Zr₃Nb₂C₅ in I4/mmm by WC (remark: doubtful: it includes the strain energy of another functional's geometry) => energy of formation -0.8 eV/atom
AlN in Pa3̄ by revPBE+D3(BJ) (remark: doubtful: it includes the strain energy of another functional's geometry) => energy of formation -1.1 eV/atom; vs observed: AlN (hexagonal, P63mc): formation enthalpy -318 kJ/mol, or -1.65 eV/atom (298.15 K)
Co3NiSi8 in C2/m, -1% biaxial strain in the (001) plane by SevenNet-0 (machine-learned potential) => energy relative to the unstrained cell 0.538 meV/atom, mean in-plane stress, positive in tension -0.663 GPa
ordered Ga₀.₅Al₀.₅N in P3m1, (0001) in-plane biaxial strain of -1% by PBE => strain normal to the (0001) plane 0.486 %
MoRu in P6̄m2 by r2SCAN (remark: without LO-TO splitting) => top optical phonon 140 cm-1
NiAs-type BaO in P63/mmc, -0.5% biaxial strain in the (0001) plane by r2SCAN => lowest optical phonon at the zone centre (negative if imaginary) 80.23 cm⁻¹, mean electronic relative permittivity 4.189, long-wavelength refractive index (mean over directions) 2.047, birefringence (extraordinary less ordinary index) 0.051; vs observed: unstrained BaO (rock-salt, Fm-3m): electronic permittivity 3.8, refractive index 1.98 (at 589 nm)
CdHgSTe in Pmm2 by Stillinger-Weber (force field) => shear modulus (Hill average) 21.16 GPa, Young's modulus (Hill average) 55.64 GPa, Poisson's ratio (Hill average) 0.315, longitudinal speed of sound in a polycrystal 3.405 km/s, transverse speed of sound in a polycrystal 1.770 km/s, elastic Debye temperature 191.8 K
Ge₂N₂O in Cmc2₁, (100) in-plane biaxial strain of -1% by revPBE => calculated band gap 2.7 eV